Simulation summary

V2Ru3Fe3 (R3m, #160), Cu dopant on a Fe site (next to 1 Fe, 7 Ru and 6 V), on 1 of 12 sublattice sites | DFT-r2SCAN (remark: doubtful) | substitution energy E_sub 0.58 eV
Ti4BiN2S (P-6m2, #187), Sn dopant on a Ti site (site 1 of 2), on 1 of 16 sublattice sites | DFT-HSE06 | substitution energy E_sub 6.39 eV
K2Mg3SiP4 (C2), Cu substituting for Mg (site 1 of 3), 1 in 9 | DFT-r2SCAN | substitution energy E_sub 1.85 eV
MoSi2-type Au2Al, Ni dopant on an Al site, on 1 of 9 sublattice sites | DFT-HSE06 | substitution energy E_sub 1.09 eV
Sr2AuGe3 (Fmmm, #69), Cd dopant on an Au site, on 1 of 4 sublattice sites | DFT-PBEsol | substitution energy E_sub 1.13 eV
Pt2PdAu9 (P4/mmm, #123), Zn dopant on an Au site (site 2 of 4), on 1 of 18 sublattice sites | PET-OMAD-S (machine-learned potential) | substitution energy E_sub -1.02 eV
NiCu2Al3 (P4/mmm, #123), Li dopant on a Cu site, on 1 of 8 sublattice sites | r2SCAN+rVV10 | substitution energy E_sub 0.20 eV
La4Ga2Al (R-3m, #166), Tl dopant on a Ga site, on 1 of 8 sublattice sites | DFT-PBEsol | substitution energy E_sub 0.35 eV
Au5Sn (R32, #155), Ca dopant on a Sn site, on 1 of 4 sublattice sites | DFT-r2SCAN (remark: doubtful) | substitution energy E_sub -2.07 eV
Rb2Ag2GeS4 (C2/c, #15), Na dopant on an Ag site (site 1 of 2), on 1 of 8 sublattice sites | DFT-PBEsol | substitution energy E_sub -1.44 eV
Sc3Rh2In3 (P-62m), Zn substituting for In, 1 in 9 | DFT-PBEsol | substitution energy E_sub 0.42 eV
Sc2InSe (R-3m), Ga substituting for In, 1 in 7 | DFT-r2SCAN | substitution energy E_sub -0.06 eV
Ge4SSe3 (P21, #4), Cl dopant on a S site, on 1 of 4 sublattice sites | DFT-r2SCAN (remark: doubtful: it includes the strain energy of another functional's geometry) | substitution energy E_sub 0.58 eV
Ag2HgGeSTe3 (Cm), As substituting for S, 1 in 4 | DFT-PBEsol | substitution energy E_sub 0.97 eV
C15 TaV2 (Fd-3m, #227), Mn dopant on a vanadium site, on 1 of 16 sublattice sites | WC (remark: doubtful: it includes the strain energy of another functional's geometry) | substitution energy E_sub -1.09 eV
Hf4NiAl (I422), Zn substituting for Al, 1 in 4 | DFT-PBEsol | substitution energy E_sub 0.31 eV
ScZr2As (Cmcm), Sb substituting for As, 1 in 6 | DFT-r2SCAN | substitution energy E_sub 1.17 eV
WSi7C8 (Pm, #6), N dopant on a C site (site 2 of 8), on 1 of 16 sublattice sites | rVV10 (remark: doubtful: it includes the strain energy of another functional's geometry) | substitution energy E_sub -0.33 eV
BaSi2 (P6/mmm), Cs substituting for Ba, 1 in 12 | SevenNet-0 (machine-learned potential) | substitution energy E_sub 1.58 eV
GaAl3Sb4 (Pm, #6), Si dopant on a Ga site, on 1 of 4 sublattice sites | DFT-HSE06 (remark: doubtful: it includes the strain energy of another functional's geometry) | substitution energy E_sub 1.78 eV
Ca2RhPt3Si4 (C222, #21), Sr dopant on a Ca site, on 1 of 6 sublattice sites | DFT-HSE06 | substitution energy E_sub 0.35 eV
WMoS2Se2, N substituting for S (next to 2 Mo and 1 W) in a sheet, 1 in 12 | DFT-r2SCAN | substitution energy E_sub 1.93 eV
Mn5Si3-type Zr5Si3 (P63/mcm, #193), Ga dopant on a Si site, on 1 of 12 sublattice sites | DFT-PBEsol | substitution energy E_sub 0.81 eV
ZrZn3 (Pm-3m), W substituting for Zr, 1 in 8 | TM (remark: doubtful: it includes the strain energy of another functional's geometry) | substitution energy E_sub 1.23 eV
chalcopyrite silver aluminium telluride, S dopant on a Te site, on 1 of 16 sublattice sites | AM05 (remark: doubtful: it includes the strain energy of another functional's geometry) | substitution energy E_sub -0.62 eV
ZrAgCu (P-6m2, #187), Hf dopant on a Zr site, on 1 of 12 sublattice sites | DFT-PBEsol | substitution energy E_sub 0.18 eV
In7NP6 (Cm, #8), Ge dopant on an In site (site 3 of 7), on 1 of 21 sublattice sites | PET-OMat-S+D3(BJ) (machine-learned potential) | substitution energy E_sub 0.45 eV
rock-salt barium monoxide, H dopant on an O site, on 1 of 16 sublattice sites | SevenNet-l3i5 (machine-learned potential) | substitution energy E_sub 3.58 eV
BaRh6Si4 (P-6m2), Pb substituting for Si (9-fold site), 1 in 12 | BEEF-vdW (remark: doubtful: it includes the strain energy of another functional's geometry) | substitution energy E_sub 3.56 eV
Zr2PdGe2 (C2/m, #12), Sn dopant on a Ge site (next to 1 Ge, 3 Pd and 5 Zr), on 1 of 12 sublattice sites | DFT-r2SCAN | substitution energy E_sub 0.95 eV
TiSnSe4 (P-3m1, #164), Hf dopant on a Sn site, on 1 of 8 sublattice sites | optB88-vdW (remark: doubtful: it includes the strain energy of another functional's geometry) | substitution energy E_sub -3.16 eV
Pb2SeTe (Pm, #6), Sb dopant on a Te site (site 2 of 3), on 1 of 6 sublattice sites | DFT-PBEsol (remark: doubtful) | substitution energy E_sub 1.14 eV